{"compound": "molybdenite (molybdenum disulfide)", "space_group": "P63/mmc", "system": "nitrogen–niobium complex (N_S–Nb_Mo), 2H phase, at the experimental lattice parameters, q = 0", "method": "r2SCAN meta-GGA", "mean Bader charge per atom for 2 S atoms lying 4.0 Å from the defect center [e]": -0.63, "Bader charge of one Mo atom 4.1 Å from the defect center [e]": 1.26}
{"compound": "tungstenite (tungsten disulfide)", "space_group": "P63/mmc", "system": "nitrogen–niobium complex (N_S–Nb_W), 2H phase, at the experimental lattice parameters, q = 0", "method": "r2SCAN meta-GGA", "mean Bader charge per atom for 2 S atoms lying 4.0 Å from the defect center [e]": -0.69, "Bader charge of one W atom 4.1 Å from the defect center [e]": 1.38}
{"compound": "bare Rh(111)", "system": "S atom (bonded to H and C, and to 2 Rh of the surface) of intact adsorbed MeSH, coverage 1.01 per nm²", "method": "r2SCAN on r2SCAN+rVV10 geometries", "remark": "at best metastable, as a reacted form is lower", "Bader effective charge of sulfur in the ground state [e]": 0.07, "Bader charge of S with the core hole (hole charge included) [e]": -0.17, "change in adsorbate Bader electron population from the ground state to the core-hole state (overestimates electron transfer)": 0.84}
{"compound": "single S atom inserted into amorphous Ru50Ta50", "system": "in one cell, at the highest saddle of the easiest endless path, with nearby atoms Ru 2.15, Ru 2.21, Ta 2.37, Ru 2.38, Ta 2.52, Ta 2.55, Ta 2.71 Å away", "method": "r2SCAN meta-GGA", "remark": "a learned potential made the glass", "S Bader charge [e]": -1.04, "approximate partial atomic volume of sulfur [Å3]": 16.7, "largest displacement magnitude among host atoms (on Ru) [angstrom]": 0.81}
{"compound": "zinc-blende ZnS(110) with mixed molecular and dissociated H2S, one per top Zn, one third as SH and H", "system": "surface S atom (bonded to 2 H and Zn; donating an H bond to Cl, donating an H bond to S; level with the adsorbate-free surface's top heavy atom) beside reacted HCl (split into Cl (on Zn) and H (on S)), surface concentration Γ = 0.82 nm⁻²", "method": "r2SCAN on r2SCAN+rVV10 geometries", "remark": "the surface is metastable, as it has a lower form; other products may be lower", "Bader effective charge of sulfur in the ground state [e]": -0.18, "Bader charge of S with the core hole (hole charge included) [e]": -0.19}
{"compound": "TaC", "space_group": "Fm-3m", "system": "interstitial S, most stable site, S takes a site of C and pushes that atom out, S next to 1 C and 6 Ta, host C displaced off the lattice sites", "method": "r2SCAN meta-GGA", "Bader charge on S [e]": -1.21, "S Bader volume [Å3]": 15.3}
{"compound": "bare Si0.5Ge0.5(100), with buckled dimers (p(2×2))", "system": "S atom (bonded to H and C, and to Si of the surface) of intact adsorbed EtSH, coverage 0.82 per nm²", "method": "r2SCAN on r2SCAN+rVV10 geometries", "remark": "one random arrangement of the alloy", "Bader effective charge of sulfur in the ground state [e]": -0.20, "Bader charge of S with the core hole (hole charge included) [e]": -0.22, "change in adsorbate Bader electron population from the ground state to the core-hole state (overestimates electron transfer)": 0.45}
{"compound": "clean monoclinic ZrO2(-111) slab", "system": "S atom (bonded to H and C, and to Zr of the surface; donating an H bond to O) of intact adsorbed BuSH, surface concentration Γ = 0.75 nm⁻²", "method": "r2SCAN on r2SCAN+rVV10 geometries", "remark": "at best metastable, as a reacted form is lower", "Bader effective charge of sulfur in the ground state [e]": -0.18, "Bader charge of S with the core hole (hole charge included) [e]": -0.14, "change in adsorbate Bader electron population from the ground state to the core-hole state (overestimates electron transfer)": 0.23}
{"compound": "iridium oxide", "space_group": "P42/mnm", "system": "sulfur interstitial defect (S_i), ground-state configuration, S kicks out O and occupies its site, 1 O neighbours, host O off lattice sites", "method": "r2SCAN meta-GGA", "Bader charge on S [e]": 0.70, "S Bader volume [Å3]": 11.0}